Computed values

Compound  Symmetry  System  Method  Remark  Result
gas-phase reaction between Nb(CH3O)5 and OH yielding Nb(CH3O)4(HCHO) and H2O by abstraction  -  -  ωB97X-D3(BJ)  -  entropy change from separated reactants to the transition state on the doublet potential energy surface at 298 K and 1 bar -159.1 J/(mol K); ZPE contribution to ΔH‡ relative to the separated reactants on the doublet surface 0.3 kJ mol⁻¹
the reaction SiCl3I* → SiCl2I* + Cl* on Si/Ti-terminated C54-TiSi2(131) (axes a < b < c)  -  -  rev-vdW-DF2  this method missed its lab check; it probably has a faster way to split; further bonds break past the saddle  apparent activation energy relative to the gas-phase reactant -2.14 eV
first transition state in the aqueous cleavage of the Ge-O bond of GeF3-OSi(OH)3 (a cluster model of a silicate of Ge) by water  -  3 further explicit waters, in pure water, associative path; at this point: Ge-O forms  ωB97M-V/SMD//B3LYP-D4  -  Wiberg bond order between the central Ge and the leaving O 0.85; q_IAO(central Ge) 2.00 e; leaving O atom charge (IAO) -0.96 e
zinc-blende GaAs  F-43m  N on As's site next to Si on Ga's site, charge 0, spin 1/2, about Cs symmetry, nucleus: As with 1 Si at 2.45 Å and 3 Ga at 2.48 to 2.51 Å, 2.45 Å from the atom with the most spin, mean of 2 alike  PBEsol on HSE06 geometries  this charge is never the stable one; probably depends on the cell's size; rough, as it's sensitive to the k-mesh; the isotropic part lacks core polarization; in a test radical the isotropic part was over 25% off the all-electron value  ⁷⁵As isotropic hyperfine coupling constant a_iso 114 MHz; ⁷⁵As anisotropic hyperfine constant b (A∥ = a + 2b) 4.34 MHz